Computed values

At the rev-vdW-DF2 level, the elementary step IrCl(CO)3* → IrCl(CO)2* + CO* on Ir(111) at an B precoverage of 21.3 nm⁻² (slab cell with a surface area of 1.03 nm²) (remark: the barrier may be too high, as the path starts above the reactants' lowest state; the search may have missed a lower arrangement of the layer) shows a transition-state Ir–C bond length for the bond being broken of 2.88 angstrom, a rigid-slab imaginary frequency at the first-order saddle point, given as a positive number of 71 cm-1, a net adsorbate charge at the transition state from Bader analysis of -0.09 e and a zero-point energy correction to the forward activation energy of -0.08 eV.